* a C dangling bond (backed by three C, a C on a Si site of the top layer) near the interface of SiO2 on the polar faces of 4H-SiC (model 4), 0.9 Å into the 4H-SiC from interface 1, the Si face, (0001), of 4H-SiC against SiO2, total charge +1, reaction: C-H + H in a bond of the channel → bare C + H2: HISS (remark: one path at one site in one model; the bonds that change differ from those named; the reactants have a lower arrangement; the same calculation in HSE06 missed its lab check) energy of the initial state relative to the neutral dangling bond alone, H2 in the gas and a hole at the valence edge of 4H-SiC -2.63 eV